{"compound": "amorphous Al2O3 with 7.2 OH per nm²", "system": "surface O atom (bonded to H and Al, and to Si of the adsorbate; donating an H bond to Cl; 0.5 Å below the adsorbate-free surface's top heavy atom) beside reacted SiMe2Cl2 (split into C2H6ClSi (on O) and Cl (with no bond to the surface)), coverage 0.90 per nm²", "method": "HSE06 ΔSCF on r2SCAN+rVV10 geometries", "remark": "its lab check passed, but had no case like this; one small patch, and a learned potential made the glass; the surface is metastable, as it has a lower form; other products may be lower", "O 1s XPS peak position on a binding-energy scale zeroed at the adsorbate-free surface's vacuum level and calibrated with one measured line [eV]": 538.08, "ΔBE(O 1s) vs. the substrate peak [eV]": 2.09}